We ran r²SCAN+rVV10 on NbVSe4 (space group P-6m2) and found that its DOS at E_F is 0.21 per eV per atom.

When La2CuZn4Si3 (space group P-4m2, No. 115) is calculated with r2SCAN, the DOS at E_F is 0.20 per eV per atom.

When ScNi4P3 (space group P4/mmm) is calculated with r2SCAN, the DOS at E_F is 0.55 per eV per atom.

When Y5Co2Te (space group I4/mcm, No. 140) is calculated with r2SCAN, the DOS at E_F is 0.59 per eV per atom.